DFT results

tetragonal GaCoAsO (space group P4/nmm, tetragonal)
functional: r2SCAN meta-GGA
DOS at E$_{F}$: 0.32 per eV per atom

cubic GaZnPdRh (space group F$\bar{4}$3m, cubic)
functional: r2SCAN meta-GGA
DOS at E$_{F}$: 0.46 per eV per atom

BaCuGa2Si (space group Imm2)
functional: r2SCAN meta-GGA
DOS at E$_{F}$: 0.29 per eV per atom

tetragonal Zn$_{4}$ScBa$_{3}$ (space group P4/mmm, tetragonal)
functional: r2SCAN meta-GGA
DOS at E$_{F}$: 0.64 per eV per atom